First-principles data

Within RPBE//rev-vdW-DF2, the reaction Ru(chd)* → Ru(cyclo[CH2CHCHCHCHCH])* + H* on Ru(10-15) (chd: 1,3-cyclohexadiene) is found to have an activation barrier from the adsorbed reactant of 0.30 eV.
Within rev-vdW-DF2, the decomposition of NH<sub>3</sub>* to NH<sub>2</sub>* + H* over Mo(110) in the presence of coadsorbed cyclopentadienyl (Cp) at 1.7 nm⁻² (1.75 nm² cell) (remark: this method missed its lab check on clean surfaces' barriers) is found to have an activation barrier from the adsorbed reactant of 0.76 eV and a reverse activation barrier from the separately adsorbed products of 1.68 eV.